Calculated properties

r2SCAN meta-GGA predicts that orthorhombic Ba₂O₄Pa (space group Pbam) has a modulus of rigidity of 44 GPa and a Young's modulus (Y) of 113 GPa.

r2SCAN+rVV10 predicts that 2H-MoSe₂ has a modulus of rigidity of 27 GPa and a Young's modulus (Y) of 68 GPa.

r2SCAN meta-GGA gives CaPbO3 (space group Pnma) a modulus of rigidity of 58 GPa and a Young's modulus (Y) of 151 GPa.

r2SCAN+U predicts that NaMn(CO3)2 (space group P-1) has a modulus of rigidity of 38 GPa and a Young's modulus (Y) of 95 GPa.

r2SCAN+U+rVV10 gives cubic BaCl₁₂Mn₄ (space group Im-3) a modulus of rigidity of 18 GPa and a Young's modulus (Y) of 45 GPa.

r2SCAN meta-GGA gives monoclinic O₆Si₂Ti (space group C2/c) a modulus of rigidity of 71 GPa and a Young's modulus (Y) of 177 GPa.

r2SCAN+U predicts that orthorhombic CrCuO₆Te (space group Pnn2) has a modulus of rigidity of 107 GPa and a Young's modulus (Y) of 272 GPa.

r2SCAN meta-GGA predicts that monoclinic Ba₂LaO₆Ta (space group C2/m) has a modulus of rigidity of 45 GPa and a Young's modulus (Y) of 122 GPa.